Task: estimate the HSE06 result for a missing N atom in Ge2ON2 in Cmc2_1, no. 36 (remark: further charges may be stable).
Answer: transition level ε(+/3+) measured from the VBM 0.52 eV, transition level ε(+/3+) measured down from the CBM 3.91 eV, transition level ε(0/+) measured from the VBM 2.77 eV, transition level ε(0/+) measured down from the CBM 1.67 eV, transition level ε(-/0) measured from the VBM 2.82 eV and transition level ε(-/0) measured down from the CBM 1.61 eV

Q: What does r²SCAN with HSE06 band edges give for a Zr interstitial in NZP-type RbZr2P3O12 (remark: further charges may be stable)?
A: The transition level ε(3+/4+) measured from the VBM is 2.88 eV, the transition level ε(3+/4+) measured down from the CBM is 3.45 eV, the transition level ε(+/3+) measured from the VBM is 4.09 eV, the transition level ε(+/3+) measured down from the CBM is 2.23 eV, the transition level ε(0/+) measured from the VBM is 6.11 eV and the transition level ε(0/+) measured down from the CBM is 0.21 eV.

Q: What does PBE0 give for Hf on Al's site next to Hf on Al's site in θ-Al2O3 in C2/m?
A: The transition level ε(+/2+) measured from the VBM is 5.13 eV and the transition level ε(0/+) measured from the VBM is 5.61 eV.

Q: What does r²SCAN with HSE06 band edges give for a F-on-O substitution in columbite-type V2MgO6 (Wyckoff 8d, x = 0.1, y = 0.4, z = 0.05) (remark: further charges may be stable)?
A: The transition level ε(0/+) measured from the VBM is 2.51 eV and the transition level ε(0/+) measured down from the CBM is 1.05 eV.

Q: What does HSE06 give for a vanadium-on-Zn antisite defect in VZn2BiO6 in P-1, no. 2 (Wyckoff site 2i, x = 0.28, y = 0.39, z = 0.67)?
A: The transition level ε(2+/3+) measured from the VBM is 1.54 eV, the transition level ε(2+/3+) measured down from the CBM is 2.50 eV, the transition level ε(+/2+) measured from the VBM is 2.19 eV, the transition level ε(+/2+) measured down from the CBM is 1.86 eV, the transition level ε(0/+) measured from the VBM is 2.97 eV and the transition level ε(0/+) measured down from the CBM is 1.08 eV.

Q: What does r²SCAN with HSE06 band edges give for Cl on O's site in Zn2SnO4 in P4122 (site 8d at 0.01 0.26 0.76)?
A: The transition level ε(0/+) measured from the VBM is 3.23 eV and the transition level ε(0/+) measured down from the CBM is 0.03 eV.

Q: What does DD-RSH-CAM give for N on Ga's site in GaAlN2 in Pmc21?
A: The transition level ε(+/2+) measured from the VBM is 1.45 eV, the transition level ε(+/2+) measured down from the CBM is 3.57 eV, the transition level ε(0/+) measured from the VBM is 2.59 eV and the transition level ε(0/+) measured down from the CBM is 2.43 eV.

Q: What does HSE06 give for a Zr-on-La substitution in Ag2La2O2TeSe in P4mm, no. 99 (Wyck. 1b, frac. coords. 0.5 0.5 0.6)?
A: The transition level ε(0/+) measured from the VBM is 1.78 eV and the transition level ε(0/+) measured down from the CBM is 0.26 eV.

Q: What does r²SCAN with HSE06 band edges give for Al on Si's site in Ba2MgSi2O7 in P-421m (remark: further charges may be stable)?
A: The transition level ε(-/0) measured from the VBM is 1.97 eV and the transition level ε(-/0) measured down from the CBM is 4.30 eV.

Task: estimate the HSE06 result for the Zr-Zr pair (Zr(Y)–Zr(Y)) in cubic Y2O3.
Answer: transition level ε(0/2+) measured from the VBM 4.83 eV, transition level ε(0/2+) measured down from the CBM 0.83 eV, transition level ε(-/0) measured from the VBM 5.42 eV, transition level ε(-/0) measured down from the CBM 0.24 eV, transition level ε(2-/-) measured from the VBM 5.57 eV and transition level ε(2-/-) measured down from the CBM 0.08 eV

Q: What does r²SCAN+rVV10 with HSE06 band edges give for an As-on-Se substitution in HfTl2Se3 in P2_1/m, no. 11 (2e Wyckoff site, (x, y, z) = (0.69, 0.25, 0.01))?
A: The transition level ε(-/0) measured from the VBM is 0.01 eV.

Task: estimate the r2SCAN result for the Al-Zn pair (Al(In)–Zn(In)) in bixbyite In2O3.
Answer: transition level ε(-/0) measured from the VBM 0.55 eV